Calculated properties

With HSE06, we obtain for rhombohedral Li6BeON2 (#166) a calculated minimum direct energy gap of 3.82 eV and a ρ of 1.78 g/cm³. Calculations on monoclinic RbLiMgO2 (#12) with DD-r2SCANH with spin-orbit coupling yield a calculated electronic band gap of 6.8 eV. With r2SCAN+rVV10, we obtain for tetragonal GdAg2 (#139) a ΔHf of -0.2 eV atom⁻¹. Calculations on cubic Na2ReBr6 (#225) with r2SCAN+rVV10 yield a magnetic moment per atom of 0.0 μB/atom. Calculations on trigonal CsLiNb2O6 (#147) with r2SCAN yield a calculated electronic band gap of 4.3 eV. With PBE, we obtain for tetragonal Lu2Pd4ZnSn (#141) a magnetic moment per atom of 0.0 μB/atom. Calculations on rhombohedral KAsF6 (R-3) with PBE0 yield a magnetic moment per atom of 0.0 μB/atom. Calculations on orthorhombic LuFe2SiC (#63) with r2SCAN yield a ΔHf of -0.5 eV atom⁻¹. With r2SCAN, we obtain for orthorhombic Ni7B2C (#36) a magnetic moment per atom of 0.0 μB/atom. With r2SCAN, we obtain for cubic LiZrRuIn (#216) a ρ of 7.62 g/cm³, an energy relative to competing phases of 199 meV/atom, an energy of cohesion of 4.33 eV atom⁻¹ and a D(EF) of 0.92 per eV per atom. With r2SCAN, we obtain for tetragonal ZrRu2P2 (#139) a magnetic moment per atom of 0.0 μB/atom. With PBE, we obtain for orthorhombic CsMn2AsS (#63) a magnetic moment per atom of 0.0 μB/atom. Calculations on PtGeSe (Pca21) with HSE06 yield a calculated minimum direct energy gap of 1.48 eV. Calculations on triclinic Tl4Pb3P4S15 (#1) with r2SCAN yield a calculated minimum direct energy gap of 2.43 eV. With r2SCAN, we obtain for hexagonal NaSrN (#189) a volume of 17 Å³/atom. Calculations on rhombohedral BiCuF6 (#148) with HSE06 yield a ΔHf of -2.0 eV atom⁻¹. With HSE06, we obtain for trigonal GeMo2Si3N8 (#156) a calculated electronic band gap of 1.8 eV. With PBE, we obtain for rhombohedral MgSnF6 (#148) a volume of 15 Å³/atom. With r2SCAN, we obtain for orthorhombic Sr2CdO3 (#62) a ρ of 5.49 g/cm³, an energy relative to competing phases of 128 meV/atom and an energy of cohesion of 4.48 eV atom⁻¹. Calculations on rhombohedral NaLu2AuTe4 (#160) with r2SCAN yield a calculated electronic band gap of 1.3 eV. With PBE force theorem, Monte Carlo, we obtain for orthorhombic Ti2Fe2GeAs (#26) (transition: Néel) an AFM transition temperature T_N from force-theorem Jij of 478 K. Calculations on PbBiSbTe4 (R-3m) with r2SCAN yield a volume of 35 Å³/atom. Calculations on tetragonal MnFeF5 (#85) with r2SCAN+U yield a volume of 14 Å³/atom. With r2SCAN, we obtain for tetragonal Cs2PdCl2F4 (#139) a volume of 23 Å³/atom.